{"compound": "germanium diselenide", "space_group": "P41212", "system": "+1.5% shear strain between [100] and [001]", "method": "SCAN", "onset of strong absorption (10 per μm) [eV]": 2.100, "reflectance at 589 nm [%]": 34.95, "refractive index at 589 nm": 3.827, "extinction coefficient at 589 nm": 0.482, "refractive index at 193 nm": 1.944, "extinction coefficient at 193 nm": 1.837, "measured": "unstrained GeSe2 (phase not stated): refractive index 2.65 (at 589 nm, least principal value)"}